DFT results

[r²SCAN] Sn3PO4F3 in P1, N substituting for O (1-fold site), 1 in 12: substitution energy = 4.4 eV
[r²SCAN+SOC] barium titanium selenide Ba2TiSe4 in I4/mmm, (100) slab, t_film = 12.3 Å (remark: doubtful: the cell's symmetry or starting geometry may have kept it from a lower structure): ionization energy = 4.4 eV